Simulation summary

With PET-OMat-S (machine-learned potential), we obtain for NiPtRuIrSi4 in No. 46 a mean atomic volume of 13.4 A^3/atom.
With DFT (PBEsol), we obtain for a neutral Al vacancy (site 1 of 6) in ScGaAl6N8 in Pm (32-atom cell, from the pure elements) (remark: doubtful: the cell, or its vacuum, may be too small for this result) a defect formation energy of 8.26 eV.
Calculations on the (110) surface of Sc4SbBi3 in P2/c (10.6 Å film) with DFT (PBEsol) yield a workfunction of 4.28 eV.
Calculations on the V_Rh (q = 0) defect in PtRhY in No. 74 (36 atoms/cell) with BEEF-vdW yield an electronic density of states near the Fermi level (within about 0.4 eV) of 0.752 states/eV per atom.
With r2SCAN meta-GGA, we obtain for a neutral Pd-on-V antisite in V2PdCu in P4/mmm (32-atom cell) an average outward movement of the atoms coordinating the defect site of 0.029 angstrom and a displacement d_max of the most displaced host atom of 0.073 angstrom.
Calculations on Mg2SrBa3Si4O14 in No. 8 with HSE06 hybrid DFT yield a calculated bandgap of 6.29 eV.
With PET-OMAD-S (machine-learned potential), we obtain for Al3Pd2RhHf3 in No. 189 a bulk elastic modulus of 143 GPa.
With r2SCAN meta-GGA, we obtain for the Y_i (q = 0) defect in Bi2SnY4 in No. 122 (28 atoms/cell) an electronic density of states near the Fermi level (within about 0.4 eV) of 0.825 states/eV per atom.
With DD-RSH-CAM, we obtain for the Li_i (q = 0) defect in Rb2H2SeO2Cl4 in No. 36 (44 atoms/cell) (remark: doubtful) a calculated largest Eg near the Fermi energy of 4.025 eV.
Calculations on the P_O defect (next to 2 Ca, 1 La and 1 Nb) in NbLaCa2O6 in No. 146 (1/18 substitution) with HSE06 hybrid DFT yield a calculated largest Eg near the Fermi energy of 1.421 eV, a calculated electronic gap between occupied and empty levels of 1.421 eV, a net magnetic moment of the simulation cell (spin only) of 1 μB and a largest local magnetic moment (spin contribution) of 0.552 μB.
Calculations on Al4InP4As(010) surface in No. 44 (7.9 Å slab) with HSE06 hybrid DFT yield a calculated bandgap of 1.47 eV.
Calculations on NiCoMn2 in No. 12 with r2SCAN meta-GGA yield a mean atomic volume of 10.2 A^3/atom.